MACE-MPA-0+D3(BJ) (machine-learned potential) run on ordered NaTa0.5Nb0.5O3 [R3], [1-100]–[0001] shear strain: +1.5% finished: strain-induced change in total energy = 0.271 meV per atom, τ = 0.441 GPa